Relaxed structures from a DFT study of O3 adsorbed on Ru(0001) precovered with 1.3 dmbd per nm²

They can include metastable forms and reference structures, such as a clean host or a free molecule. Learned potentials proposed many of the starting structures, and made any amorphous part.

A slab (C12H20O3Ru100), relaxed in rev-vdW-DF2 with the first 50 atoms held:
135
Lattice="13.5531 0 0 -6.7765 11.7373 0 0 0 25" pbc="T T F"
Ru 0 1.565 6
Ru 2.711 1.565 6
Ru 5.421 1.565 6
Ru 8.132 1.565 6
Ru 10.842 1.565 6
Ru -1.355 3.912 6
Ru 1.355 3.912 6
Ru 4.066 3.912 6
Ru 6.777 3.912 6
Ru 9.487 3.912 6
Ru -2.711 6.26 6
Ru 0 6.26 6
Ru 2.711 6.26 6
Ru 5.421 6.26 6
Ru 8.132 6.26 6
Ru -4.066 8.607 6
Ru -1.355 8.607 6
Ru 1.355 8.607 6
Ru 4.066 8.607 6
Ru 6.776 8.607 6
Ru -5.421 10.955 6
Ru -2.711 10.955 6
Ru 0 10.955 6
Ru 2.711 10.955 6
Ru 5.421 10.955 6
Ru 1.355 0.782 8.138
Ru 4.066 0.782 8.138
Ru 6.777 0.782 8.138
Ru 9.487 0.782 8.138
Ru 12.198 0.782 8.138
Ru 0 3.13 8.138
Ru 2.711 3.13 8.138
Ru 5.421 3.13 8.138
Ru 8.132 3.13 8.138
Ru 10.843 3.13 8.138
Ru -1.355 5.477 8.138
Ru 1.355 5.477 8.138
Ru 4.066 5.477 8.138
Ru 6.777 5.477 8.138
Ru 9.487 5.477 8.138
Ru -2.711 7.825 8.138
Ru 0 7.825 8.138
Ru 2.711 7.825 8.138
Ru 5.421 7.825 8.138
Ru 8.132 7.825 8.138
Ru -4.066 10.172 8.138
Ru -1.355 10.172 8.138
Ru 1.355 10.172 8.138
Ru 4.066 10.172 8.138
Ru 6.777 10.172 8.138
Ru -0.001 10.951 10.234
Ru -0.004 1.569 10.273
Ru 2.704 1.566 10.253
Ru 5.43 1.556 10.282
Ru 8.129 1.567 10.275
Ru 10.848 1.565 10.279
Ru -1.353 3.912 10.272
Ru 1.35 3.913 10.285
Ru 4.061 3.92 10.272
Ru 6.789 3.912 10.283
Ru 9.489 3.914 10.284
Ru -2.717 6.264 10.275
Ru 0.006 6.257 10.275
Ru 2.71 6.262 10.27
Ru 5.426 6.264 10.267
Ru 8.13 6.266 10.277
Ru -4.068 8.608 10.273
Ru -1.358 8.593 10.273
Ru 1.356 8.609 10.281
Ru 4.075 8.601 10.276
Ru 6.772 8.606 10.26
Ru -5.414 10.97 10.274
Ru -2.712 10.958 10.288
Ru 2.707 10.954 10.284
Ru 5.414 10.962 10.271
Ru 1.338 0.813 12.333
Ru 9.524 0.799 12.338
Ru 12.202 0.783 12.339
Ru -0.005 3.128 12.34
Ru 2.691 3.149 12.341
Ru 8.171 3.127 12.334
Ru 10.839 3.132 12.341
Ru 5.405 3.153 12.338
Ru -1.359 5.48 12.338
Ru 1.364 5.481 12.341
Ru 4.021 5.495 12.318
Ru 9.523 5.455 12.332
Ru -2.668 7.805 12.33
Ru 0.004 7.78 12.335
Ru 2.69 7.83 12.328
Ru -1.366 10.135 12.347
Ru -4.069 10.192 12.348
Ru 4.041 10.193 12.326
Ru 6.796 10.227 12.34
Ru 4.078 0.8 12.446
Ru 6.804 0.761 12.429
Ru 6.787 5.444 12.362
Ru 5.386 7.842 12.4
Ru 8.142 7.85 12.402
Ru 1.387 10.167 12.355
C 4.326 2.234 14.136
C 8.022 9.308 14.137
C -0.176 11.032 14.082
H 5.184 3.003 14.248
H -1.041 10.265 14.22
H 7.111 5.116 14.291
H 7.121 9.968 14.342
C 6.221 0.638 14.506
C 4.736 0.898 14.527
C 7.894 7.903 14.533
H 3.44 2.658 14.642
C 6.566 7.289 14.555
C 5.344 8.037 14.576
H -4.64 9.821 14.557
H 0.731 10.592 14.555
C 6.472 5.839 14.914
H 5.374 9.09 14.871
H 5.439 5.477 14.959
H 4.471 7.507 14.968
H 9.119 6.218 15.202
H -3.593 7.777 15.153
H 2.846 0.372 15.449
H 8.145 1.125 15.374
C 8.994 7.297 15.377
C 7.079 1.351 15.526
H 6.952 2.443 15.493
C 3.922 0.183 15.582
H -2.685 10.833 15.567
H 6.922 5.619 15.904
H 6.797 1.03 16.547
H 8.776 7.44 16.452
H 4.21 0.56 16.581
O 4.862 3.632 16.659
O 6.886 4.056 17.508
O 5.646 3.683 17.721

A slab (C12H20O3Ru100, net moment 0.5 μB), relaxed in rev-vdW-DF2 with the first 50 atoms held:
135
Lattice="13.5531 0 0 -6.7765 11.7373 0 0 0 25" pbc="T T F"
Ru 0 1.565 6
Ru 2.711 1.565 6
Ru 5.421 1.565 6
Ru 8.132 1.565 6
Ru 10.842 1.565 6
Ru -1.355 3.912 6
Ru 1.355 3.912 6
Ru 4.066 3.912 6
Ru 6.777 3.912 6
Ru 9.487 3.912 6
Ru -2.711 6.26 6
Ru 0 6.26 6
Ru 2.711 6.26 6
Ru 5.421 6.26 6
Ru 8.132 6.26 6
Ru -4.066 8.607 6
Ru -1.355 8.607 6
Ru 1.355 8.607 6
Ru 4.066 8.607 6
Ru 6.776 8.607 6
Ru -5.421 10.955 6
Ru -2.711 10.955 6
Ru 0 10.955 6
Ru 2.711 10.955 6
Ru 5.421 10.955 6
Ru 1.355 0.782 8.138
Ru 4.066 0.782 8.138
Ru 6.777 0.782 8.138
Ru 9.487 0.782 8.138
Ru 12.198 0.782 8.138
Ru 0 3.13 8.138
Ru 2.711 3.13 8.138
Ru 5.421 3.13 8.138
Ru 8.132 3.13 8.138
Ru 10.843 3.13 8.138
Ru -1.355 5.477 8.138
Ru 1.355 5.477 8.138
Ru 4.066 5.477 8.138
Ru 6.777 5.477 8.138
Ru 9.487 5.477 8.138
Ru -2.711 7.825 8.138
Ru 0 7.825 8.138
Ru 2.711 7.825 8.138
Ru 5.421 7.825 8.138
Ru 8.132 7.825 8.138
Ru -4.066 10.172 8.138
Ru -1.355 10.172 8.138
Ru 1.355 10.172 8.138
Ru 4.066 10.172 8.138
Ru 6.777 10.172 8.138
Ru -0.001 10.951 10.234
Ru -0.004 1.569 10.273
Ru 2.704 1.566 10.253
Ru 5.43 1.556 10.282
Ru 8.129 1.567 10.275
Ru 10.848 1.565 10.279
Ru -1.353 3.912 10.272
Ru 1.35 3.913 10.285
Ru 4.061 3.92 10.271
Ru 6.789 3.912 10.282
Ru 9.489 3.914 10.284
Ru -2.717 6.264 10.276
Ru 0.006 6.257 10.275
Ru 2.71 6.262 10.27
Ru 5.426 6.264 10.266
Ru 8.13 6.266 10.277
Ru -4.068 8.608 10.272
Ru -1.359 8.593 10.273
Ru 1.356 8.61 10.282
Ru 4.075 8.602 10.275
Ru 6.772 8.606 10.26
Ru -5.414 10.97 10.274
Ru -2.712 10.957 10.288
Ru 2.706 10.955 10.284
Ru 5.414 10.962 10.271
Ru 1.338 0.813 12.333
Ru 9.524 0.799 12.338
Ru 12.202 0.784 12.339
Ru -0.005 3.128 12.34
Ru 2.691 3.149 12.341
Ru 8.171 3.127 12.334
Ru 10.839 3.132 12.341
Ru 5.405 3.152 12.337
Ru -1.359 5.48 12.338
Ru 1.364 5.481 12.341
Ru 4.02 5.495 12.318
Ru 9.524 5.455 12.332
Ru -2.668 7.805 12.33
Ru 0.004 7.78 12.335
Ru 2.69 7.83 12.328
Ru -1.366 10.135 12.348
Ru -4.069 10.192 12.349
Ru 4.041 10.193 12.326
Ru 6.795 10.226 12.341
Ru 4.078 0.8 12.446
Ru 6.803 0.762 12.428
Ru 6.786 5.445 12.363
Ru 5.385 7.843 12.399
Ru 8.141 7.851 12.401
Ru 1.387 10.168 12.356
C 4.328 2.236 14.132
C 8.02 9.305 14.138
C -0.176 11.034 14.083
H 5.19 3.004 14.243
H -1.041 10.268 14.221
H 7.112 5.114 14.276
H 7.118 9.965 14.342
C 6.223 0.641 14.506
C 4.738 0.903 14.528
C 7.891 7.9 14.533
H 3.445 2.663 14.643
C 6.561 7.287 14.551
C 5.34 8.035 14.575
H -4.643 9.818 14.559
H 0.731 10.594 14.555
H 5.433 5.473 14.94
C 6.466 5.835 14.899
H 5.371 9.087 14.874
H 4.467 7.504 14.966
H 9.109 6.213 15.205
H -3.598 7.77 15.155
H 8.148 1.12 15.376
C 8.987 7.293 15.379
H 2.848 0.379 15.451
C 7.083 1.354 15.524
H 6.961 2.446 15.486
C 3.923 0.191 15.585
H -2.683 10.841 15.575
H 6.912 5.599 15.887
H 6.796 1.042 16.546
H 8.769 7.439 16.454
H 4.211 0.574 16.582
O 4.889 3.628 16.627
O 6.91 4.1 17.474
O 5.67 3.716 17.694
